First-principles data

Within AM05, orthorhombic Ta4Nb4MnFe (Cmmm) is found to have a near-Fermi-level density of states (DOS, window half-width ≈ 0.4 eV) of 0.888 states/eV per atom.
monoclinic Ti2TaMo3 (Pm) was studied in HSE06, where its near-Fermi-level density of states (DOS, window half-width ≈ 0.4 eV) equals 0.650 states/eV per atom.